First-principles data

orthorhombic HfPd5 (Cmmm, orthorhombic)
functional: DFT (PBEsol)
E_form: -0.65 eV atom⁻¹

trigonal Ni7Ge2Si2 (P3m1, trigonal)
functional: DFT-LDA
remark: doubtful: it includes the strain energy of another functional's geometry
E_form: -0.41 eV atom⁻¹

orthorhombic CoTa3 (Cmcm, orthorhombic)
functional: hybrid DFT (HSE06)
remark: doubtful: a missing or small moment may come from starting with too little spin, or none
E_form: 0.21 eV atom⁻¹

Hf2ZrPbO8 (P-42m)
functional: mBEEF
E_form: -3.00 eV atom⁻¹